Simulation summary

r2SCAN meta-GGA predicts that cleavage through a sheet of interstitial C in the (111) plane of Ir (iridium) [Fm-3m] (3.91 C per nm² or 1 per 4 primitive cells of the plane, neutral cell, cut between atomic planes 2.22 Å apart) has a cohesive stress at a rigid separation of 0.25 Å of 31.3 GPa, a cohesive stress at a rigid separation of 0.45 Å of 35.8 GPa, a cohesive stress at a rigid separation of 0.65 Å of 32.1 GPa, a cohesive stress at a rigid separation of 0.9 Å of 23.5 GPa, a cohesive stress at a rigid separation of 1.4 Å of 10.2 GPa and a cohesive stress at a rigid separation of 2.2 Å of 2.93 GPa.

binary-encounter-Bethe (BEB) theory on G0W0 levels//ωB97X-D3(BJ) gives gaseous Ru(CO) (name: carbonylruthenium) (remark: not checked against measurements) a maximum total electron-impact ionization cross section of 11.1 Å² and an electron ionization (EI) cross-section peak energy of 74 eV.

rev-vdW-DF2 predicts that the band of the Si-O stretch of OH bonded to Si (mixed with the bend of OH bonded to Si; motion of the slab's own bonds; the lower in wavenumber of 2 such; 3 modes per cell) at the reacting site before the step O-HfCl3* + glycol → O-HfCl2(OCH2CH2OH)* + HCl (earlier: HfCl4 binds at O-H and loses Cl as HCl) on hydroxylated α-cristobalite SiO2(101) (single silanols, 4.9 OH/nm²) (1.6 nm² cell) has an avg. bond length (stretching bonds) of 1.643 Å.

RPBE on rescaled r2SCAN geometries gives HfN (hafnium nitride) [Fm-3m] (remark: not checked against measurements) a bulk ballistic conductance per unit area along [1-21] at 300 K of 1.13 ×10¹⁵ S/m².

LC-ωPBE-D3(BJ)/SMD//B3LYP-D4 gives the aqueous cleavage of the Ga-N bond of Ga(OH)F(H2O)-NHGa(OH)2(H2O) (a cluster model of GaN) by H2O2 (keeping its O-O bond) (3 further explicit waters, etchant at 1 mol/L, a path on which the metal first binds the new group) (remark: this method missed its lab check; includes the metal's uptake of water; the metal may hold too few waters; forms with a further bridge, which can be much lower, were left out) a ΔG(separated reactants → reactant complex) at 25 °C of 1.9 kJ mol⁻¹, a free energy of TS1 (Ga–O formation with H transfer) relative to the isolated reactants at 25 °C of 44.0 kJ mol⁻¹, a Gibbs free energy of the intermediate (bond intact, new non-water ligand on the metal) relative to the separated reactants at 25 °C of 6.8 kJ mol⁻¹, a Gibbs free energy change ΔG on going from the separated reactants to the second TS (Ga–N scission) at 25 °C of 77.0 kJ mol⁻¹ and a relative free energy of the product complex (PC) at 25 °C, with the sum of the isolated reactants set to zero of -3.1 kJ mol⁻¹.

r2SCAN meta-GGA predicts that an H atom (neighbours Ga at 1.52 Å (which has 4 O); nearest O at 2.35 and 2.52 Å) at an O vacancy with one H 2.5 Å away (charge 0; as H on metal; the missing O was bonded to 3 Ga; the metals nearest to the vacant site are Ga at 1.8 Å, Ga at 1.8 Å, Ga at 2.5 Å, Ga at 3.1 Å and Ga at 3.4 Å) in amorphous Ga2O3 (remark: a learned potential made the glass; this form is never the stable one in HSE06) has a s-orbital spin population in the atom's PAW sphere of 0.008 electrons.

rev-vdW-DF2 gives F out-diffusion at the N-terminated ε-TaN(10-11) surface (1.2 F atoms/nm², from its most stable site 2.15 to 4.3 Å deep to that up to 2.15 Å deep) (remark: not checked against measurements; the saddle leads to a state with a displaced host atom) an overall energy barrier without zero-point correction of 2.69 eV, a ZPE correction to the activation energy of -0.03 eV and a frequency prefactor evaluated at 300 °C of 1e+13 s⁻¹.

r2SCAN meta-GGA gives diffusion of the Ni vacancy along the coincidence interface of Si-terminated NiSi2(111) with Ta-terminated WC-type TaN(0001) (matched at 7:12 surface cells, rotated by 10.9°, TaN strained by -1% and -1%) (remark: this method missed its lab check; an idealized interface) a migration energy along [-101] of 1.62 eV, a migration energy along [1-21] of 1.62 eV, a minimum migration barrier over directions, relative to the bulk value of -0.60 eV and a migration barrier in the easiest direction minus the bulk's, plus the segregation energy of -1.18 eV.